{"compound": "tetragonal Li5AgSb2O8", "space_group": "P-4", "method": "DFT (r2SCAN)", "remark": "doubtful: the cell and its end members may not have kept one structure", "formation energy referenced to the P-43n phases of Ag3SbO4 and Li3SbO4 [meV per atom]": 13.80}